Simulation summary

formula & space group & method & mean Mo-site bond distance (CN = 12) [Å] \\
\hline
Mo$_3$Ni$_2$AgAl$_{15}$ & #8 & r2SCAN & 2.796 \\
Mo$_2$Ge$_3$ & #12 & r2SCAN & 2.831 \\